| Crystal | Symmetry | System | Theory | Result |
|---|---|---|---|---|
| Co2 Fe2 Mn1 Ni1 Pd1 Pt1 | R3m | - | r2SCAN | DOS at EF 0.711 states/eV per atom; spin polarization P close to the Fermi level -54.03 %; maximum site-projected spin moment 3.665 μB |
| Hf1 Ta2 | Fd-3m | fixed HfV2 cell | r2SCAN | DOS at EF 1.545 states/eV per atom |